Computed values

## Li2In2SiS6 in Cc, neutral S vacancy (site 6 of 6), 44-atom cell, from the pure elements
optB88-vdW results
remark: doubtful: it includes the strain energy of another functional's geometry
defect formation enthalpy ΔHf: 2.4 eV